First-principles data

With DFT-HSE06, we obtain for the (010) facet of monoclinic Sr2ScZrO6 (space group P2_1/c) (8.7 Å film) a computed Eg of 0.00 eV.
With HSE06+D3(BJ), we obtain for a two-dimensional crystal of monoclinic GeSeTe (space group C2/m) (2 layers) a computed Eg of 0.00 eV.
Calculations on the (110) facet of tetragonal ordered LaP0.5As0.5 (space group P4/mmm) (9.1 Å film) with DFT-HSE06 yield a computed Eg of 0.22 eV.
With HSE06+D3, we obtain for GaSBr (space group Pmn21) a computed Eg of 3.40 eV.